Calculated properties

formula; space group; case; expt.; theory; remark; result
CuPt-ordered Ga₀.₅Al₀.₅As(112̄0); #160; d_slab = 8.1 Å; -; PBE+D3(BJ); doubtful: it includes the strain energy of another functional's geometry; surface energy 0.9 J m-2
α-tin(II) oxide; #129; -; smallest direct gap 2.5 eV; r2SCAN+D3(BJ); doubtful: the gap is so narrow that the bands may be crossed or inverted; calculated E_g (direct) 2.135 eV
La₂LuScO₆; #6; -; -; RPBE; doubtful: it includes the strain energy of another functional's geometry; E_f -3.3 eV per atom
AlAg; #123; -; -; DFT (PBEsol); -; electronic density of states near the Fermi level (within about 0.4 eV) 0.363 states/eV per atom
Ga₃AsP₂(100); #36; d_slab = 11.6 Å; -; vdW-DF-cx; doubtful: it includes the strain energy of another functional's geometry; surface energy 0.9 J m-2
diamond cubic Si; Fd-3m; (001) surface, 9.5 Å film, hydrogen-capped; -; DFT (PBE); -; electron affinity (EA) 3.8 eV
ordered Ga₀.₂Al₀.₈As; #44; -; -; DFT (PBEsol); without LO-TO splitting; highest optical phonon frequency at Γ 361 cm^-1
ScBC; -; (11-20) film, about 7 Å thick, with Li for the outermost Sc; -; HSE06 hybrid DFT; -; calculated band-gap energy 0.0 eV
V₂Si₃C₅; #156; neutral Va_Si (site 2 of 3), 40-atom supercell; -; DFT (PBE); -; "average outward movement of the atoms coordinating the defect site 0.245 Å; maximum host-atom displacement Δr_max 0.269 Å"
MoPtNi; Imm2; (100) surface, 4.0 Å film; -; r2SCAN meta-GGA; -; electronic density of states near the Fermi level (within about 0.2 eV) 1.106 states/eV per atom
ordered PtGe₀.₅Si₀.₅; -; (100)-oriented film, around 7 Å in thickness, indices relative to the ordered structure's axes, outermost Ge exchanged for Sn; -; DFT (PBEsol); -; electronic density of states near the Fermi level (within about 0.2 eV) 0.385 states/eV per atom
1T-titanium(IV) telluride; -; free-standing 2D crystal, thickness 1 layer; -; r2SCAN+D3(BJ); -; "average nearest-neighbor distance 2.769 Å; distance between the outermost atomic planes 3.434 Å; a 3.762 Å"